{"formula": "zinc-blende germanium carbide", "sg": "F-43m", "xc": "PBE", "shear modulus (Hill average) [GPa]": 147.3, "Young's modulus (Hill average) [GPa]": 343.4, "elastic constant C11 [GPa]": 311.1, "elastic constant C12 [GPa]": 100.9, "elastic constant C44 [GPa]": 184.8, "Poisson's ratio (Hill average)": 0.165}
{"formula": "MoWSe4", "sg": "P-6m2", "xc": "PBE+D3(BJ)", "lattice constant a [Å]": 3.276, "lattice constant c [Å]": 12.74}
{"formula": "rhombohedral ordered In0.4Al0.6As0.8Sb0.2", "sg": "R3m", "xc": "PBEsol", "lattice constant a [Å]": 4.202, "lattice constant c [Å]": 51.38, "density [g/cm³]": 4.642, "mean distance to the nearest neighbour [Å]": 2.509, "shortest distance between two atoms [Å]": 2.449}
{"formula": "hexagonal Mg2Sn3O8", "sg": "P6_3mc", "case": "neutral vacant Mg site (4-fold site), 26-atom supercell", "xc": "r2SCAN", "net spin moment of the cell [μB]": 2, "largest spin moment on one atom [μB]": 0.557}
{"formula": "orthorhombic thallium(I) metavanadate", "sg": "Pbcm", "case": "(010)-oriented surface, 11.0-Å-thick slab", "xc": "AM05", "electron affinity [eV]": 3.91}
{"formula": "tetragonal ordered W0.5Mo0.5B", "sg": "I-4m2", "xc": "MACE-MPA-0 (machine-learned potential)", "remark": "without LO-TO splitting", "highest zone-center phonon [cm⁻¹]": 604}
{"formula": "Li3Ga2", "sg": "R-3m", "case": "(0001) surface, 4.6 Å film", "xc": "MS2", "density of states within about 0.2 eV of the Fermi level [states/eV per atom]": 0.548}
{"formula": "rock-salt tin monophosphide", "case": "(001)-oriented surface, 16.8-Å-thick slab", "xc": "SevenNet-0 (machine-learned potential)", "surface energy [J/m²]": 0.28}
{"formula": "cubic calcium difluoride", "sg": "Fm-3m", "case": "(111)-oriented surface, 9.4-Å-thick slab", "xc": "r2SCAN", "electron affinity [eV]": 0.92}
{"formula": "rhombohedral CSi3", "sg": "R3m", "xc": "MACE-MPA-0 (machine-learned potential)", "formation energy [eV per atom]": 0.24}
{"formula": "orthorhombic SbTe2I", "sg": "Pmma", "case": "neutral vacant I site, 32-atom supercell", "xc": "vdW-DF-C09", "remark": "doubtful", "density of states within about 0.4 eV of the Fermi level [states/eV per atom]": 0.383}
{"formula": "tetragonal Hf4CN2", "sg": "I-4m2", "case": "substitutional Zr impurity at the Hf site (4-fold site), sublattice concentration 1/20", "xc": "PBE", "substitution energy [eV]": -0.16}
{"formula": "InAl2P2As", "sg": "P3m1", "case": "neutral Al vacancy (next to 1 As and 3 P), 24-atom cell", "xc": "PBEsol", "mean outward shift of the defect site's first shell of neighbours [Å]": -0.062, "largest shift of a host atom [Å]": 0.306}
{"formula": "monoclinic TaNbSe3", "sg": "P2_1/m", "xc": "PBE", "lattice constant a [Å]": 6.660, "lattice constant b [Å]": 3.437, "lattice constant c [Å]": 9.274, "density [g/cm³]": 8.242, "mean distance to the nearest neighbour [Å]": 2.587, "β of the conventional cell [°]": 104.2}
{"formula": "orthorhombic Ca2PtZn", "sg": "Amm2", "xc": "PET-OMat-S (machine-learned potential)", "remark": "without LO-TO splitting", "highest zone-center phonon [cm⁻¹]": 202}
{"formula": "tetragonal TiAu2", "sg": "I4/mmm", "xc": "PBEsol", "lattice constant a [Å]": 3.413, "lattice constant c [Å]": 8.457, "lab value": "a = 3.419, c = 8.514 Å (C11b)"}